First-principles data

| compound | case | functional | remark | result |
|---|---|---|---|---|
| gaseous Rh(Me-amd)(C2H4)2 | name: (N,N'-dimethylacetamidinato)bis(ethylene)rhodium | G0W0@ωB97X-D3(BJ)//ωB97X-D3(BJ) | not checked against measurements | ionisation energy of occupied level 7, counted from the highest, degenerate levels grouped 11.1 eV; ionisation energy of occupied level 8, counted from the highest, degenerate levels grouped 11.6 eV; ionisation energy of occupied level 9, counted from the highest, degenerate levels grouped 11.8 eV; ionisation energy of occupied level 10, counted from the highest, degenerate levels grouped 12.1 eV; ionisation energy of occupied level 11, counted from the highest, degenerate levels grouped 12.9 eV; ionisation energy of occupied level 12, counted from the highest, degenerate levels grouped 13.4 eV |
| gaseous HfCl3(NH3) | name: amminetrichlorohafnium | G0W0@ωB97X-D3(BJ)//ωB97X-D3(BJ) | not checked against measurements | ionisation energy of occupied level 7, counted from the highest, degenerate levels grouped 13.1 eV; ionisation energy of occupied level 8, counted from the highest, degenerate levels grouped 14.6 eV; ionisation energy of occupied level 9, counted from the highest, degenerate levels grouped 18.8 eV; ionisation energy of occupied level 10, counted from the highest, degenerate levels grouped 24.1 eV; ionisation energy of occupied level 11, counted from the highest, degenerate levels grouped 29.9 eV |